Simulation summary

rev-vdW-DF2 gives an ordered monolayer of the phosphonic acid C18H39O3P (R-PO(OH)2 → RPO3H* + ½ H2, R = octadecyl) on clean β-Mo2N (001) surface (3.69 molecules per nm², 2 per cell) (remark: not checked against measurements; r2SCAN+rVV10's magnetism here may be an artefact) a work function of the bare surface of 4.13 eV.
r²SCAN+rVV10 on rev-vdW-DF2 geometries predicts that an ordered monolayer of the sulfonic acid C6H6O3S (R-SO3H → RSO3* + ½ H2, R = phenyl) on pristine Ir(111) (4.49 molecules per nm², 2 per cell) (remark: not checked against measurements) has a work function of the bare surface of 5.64 eV.
rev-vdW-DF2 gives an ordered monolayer of the phosphonic acid C6H7O3P (R-PO(OH)2 → RPO3H* + ½ H2, R = phenyl) on bare CoSi2(111), ending in a Si-Co-Si trilayer (4.1 molecules per nm², 2 per cell) (remark: not checked against measurements) a work function of the bare surface of 5.32 eV.
optB88-vdW on rev-vdW-DF2 geometries predicts that an ordered monolayer of the alkyne C12H5F17 (R-C≡CH → RCC* + ½ H2, R = 1H,1H,2H,2H-perfluorodecyl) on pristine Ag(111) (2.32 molecules per nm², 1 per cell) (remark: not checked against measurements; noisy by about 0.05 eV) has a work function of the bare surface of 4.78 eV.
optB88-vdW on rev-vdW-DF2 geometries gives an ordered monolayer of the carboxylic acid C7H5F9O2 (R-COOH → RCOO* + ½ H2, R = 1H,1H,2H,2H-perfluorohexyl) on bare Cu(100) (2.25 molecules per nm², 1 per cell) (remark: not checked against measurements; noisy by about 0.05 eV) a work function of the bare surface of 4.83 eV.
BEEF-vdW on rev-vdW-DF2 geometries predicts that an ordered monolayer of the phosphonic acid C12H11O3P (R-PO(OH)2 → RPO3H* + ½ H2, R = biphenyl-4-yl) on pristine Pt(111) (5 molecules per nm², 2 per cell) (remark: not checked against measurements) has a work function of the bare surface of 5.91 eV.
optB88-vdW on rev-vdW-DF2 geometries gives an ordered monolayer of the sulfonic acid C18H38O3S (R-SO3H → RSO3* + ½ H2, R = octadecyl) on pristine Au(111) (4.58 molecules per nm², 1 per cell) (remark: not checked against measurements; noisy by about 0.05 eV; without the herringbone reconstruction) a work function of the bare surface of 5.46 eV.
rev-vdW-DF2 gives an ordered monolayer of the amine C8H19N (R-NH2 → RNH2*, R = octyl) on bare θ-TaN(0001), ending in Ta (3.84 molecules per nm², 2 per cell) (remark: not checked against measurements) a work function of the bare surface of 5.29 eV.